crystal  space group  method  remark  energy relative to the P-3m1 order with 0% unlike pairs [meV/atom]
AlNbHfC  P6$_3$mc, No. 186  PBE  doubtful  -21.78
HfTaAlC  P63mc  TPSS  doubtful: it includes the strain energy of another functional's geometry  -32.49